Simulation summary

r2SCAN on HSE06 geometries gives a nearest-neighbor F_O–Ti_Hf pair in ferroelectric orthorhombic hafnium dioxide (charge -1, spin 1, on the O site with 3 Hf at a mean 2.10 Å, about C1 symmetry, nucleus: Hf with 7 O at 2.06 to 2.29 Å, 3.48 Å from the atom with the most spin) (remark: hardly checked against measurements for such a metal; the electron may be partly the host's own; the isotropic part lacks core polarization) an isotropic hyperfine coupling constant of ¹⁷⁷Hf of 2.33 MHz and an axial part (A∥ − A_iso)/2 of the ¹⁷⁷Hf hyperfine tensor of 0.12 MHz.

HSE06 predicts that Hf on Si's site next to S on O's site in alpha-quartz SiO2 [P3221] (charge +3, spin 1/2, about C1 symmetry, nucleus: S with 1 O at 1.58 Å and 1 Si at 2.34 Å, part of the defect and with the most spin) (remark: the isotropic part lacks core polarization) has a smallest-magnitude principal value of the ³³S hyperfine tensor of -42.3 MHz, an intermediate-magnitude principal value of the ³³S hyperfine tensor of -48.7 MHz and a ³³S A-tensor eigenvalue with the largest absolute value of 196 MHz.